Q: What does r²SCAN+rVV10 give for SrIn(BF4)F2 (P1, triclinic)?
A: The stiffness coefficient c45 is -3.5 GPa, the stiffness coefficient c46 is 0.8 GPa and the stiffness coefficient c56 is 2.2 GPa.

Q: What does r2SCAN give for TiNiPd (C2/m)?
A: The atomic volume is 14 Å³ per atom.

Q: What does r2SCAN give for Ca2PdSnO6 (P2_1/c, monoclinic)?
A: The atomic volume is 12 Å³ per atom.

Task: estimate the r2SCAN result for ScAuSn (P6_3mc, hexagonal).
Answer: 5p orbital population per Sn atom (occupied states) 3.3 and occupied Sn 5p band centre relative to EF -3.51 eV

Task: estimate the r2SCAN result for AgMoTeO6 (P-31c, trigonal).
Answer: convex hull distance ΔE_hull 118 meV per atom, atomisation energy per atom 4.34 eV per atom, ρ 5.87 g/cm³ and ΔHf (incl. SOC) -1.241 eV per atom

Q: What does r2SCAN give for ZrRhIrGa (I-4m2, tetragonal)?
A: The imaginary part of the dielectric constant due to interband transitions at 0.5 eV is 7.5, the imaginary part of the dielectric constant due to interband transitions at 0.75 eV is 10, the imaginary part of the dielectric constant due to interband transitions at 1 eV is 12, the imaginary part of the dielectric constant due to interband transitions at 1.25 eV is 13, the imaginary part of the dielectric constant due to interband transitions at 1.5 eV is 14 and the imaginary part of the dielectric constant due to interband transitions at 2 eV is 19.

Task: estimate the r²SCAN shifted to the HSE06 gap result for CrCmPoO6 (P-31c, trigonal).
Answer: static refractive index n(0) 2.56, ε∞ 6.57, n(589 nm) 3.85, Δn (long-wavelength limit) 0.494, Δn at 589 nm 2.193 and E_onset (direct absorption, α = 1/μm) 1.73 eV

Task: estimate the r²SCAN+U result for NiTi3Sb2(PO4)6 (R3, rhombohedral).
Answer: electric field gradient Vzz at Ni 0.84 ×10²¹ V/m², EFG asymmetry parameter η at the Ni site 0.00, modulus of the nickel nuclear quadrupole coupling e²Qq/h 3.28 MHz and highest zero-field quadrupole resonance frequency of the Ni nuclei 1.64 MHz

Task: estimate the r2SCAN result for YCo5Ga7 (Imm2, orthorhombic).
Answer: stiffness coefficient c44 69.5 GPa, stiffness coefficient c55 67.7 GPa and stiffness coefficient c66 71.8 GPa

Q: What does r²SCAN+rVV10 give for C20H28N2O10 (P-1, triclinic)?
A: The atomic volume is 8 Å³ per atom.

Q: What does r2SCAN give for Mg8RhBi2 (C2/m, monoclinic)?
A: The plasma energy is 3.61 eV, the root-mean-square Fermi velocity is 5.91 ×10⁵ m/s, the ρλ is 24.0 ×10⁻¹⁶ Ω m², the minimum plasma frequency is 3.32 eV, the largest principal plasma frequency is 3.81 eV and the product of resistivity and electron mean free path along the most favourable axis is 22.6 ×10⁻¹⁶ Ω m².

Task: estimate the r2SCAN result for the 119Sn Mössbauer resonance in MgHfSn2 (R-3m, rhombohedral).
Answer: Sn isomer shift δ (vs. CaSnO3 or SnO2) 2.16 mm/s, ΔEQ(Sn) 1.89 mm/s, electric field gradient Vzz at Sn -22.7 ×10²¹ V/m² and EFG asymmetry parameter η at the Sn site 0.00

Task: estimate the r²SCAN+rVV10 result for MgInF3 (C2/m, monoclinic).
Answer: rate of change of the band gap with pressure -178 meV/GPa, calculated band-gap deformation potential dE_g/d ln V 3.63 eV, calculated V(∂Eg^dir/∂V) 1.05 eV and modulus of hydrostatic compression 20.4 GPa

Task: estimate the r2SCAN result for Mg8PdZn3 (P2).
Answer: 4d orbital population per Pd atom (occupied states) 9.7, occupied Pd 4d band centre relative to EF -3.59 eV, 3d orbital population per Zn atom (occupied states) 10 and occupied Zn 3d band centre relative to EF -7.76 eV

Task: estimate the r2SCAN result for Fe2Ni9Zn (P4/mmm, tetragonal).
Answer: reflectance at a wavelength of 450 nm 65 %, reflectance at a wavelength of 550 nm 69 %, reflectance at a wavelength of 633 nm 70 % and reflectance at a wavelength of 650 nm 70 %

Task: estimate the r2SCAN result for LaAg2SnSi (I4mm, tetragonal).
Answer: real part of the dielectric function at 633 nm 4.5 and absorptive part ε2 of the complex permittivity for 633 nm light 16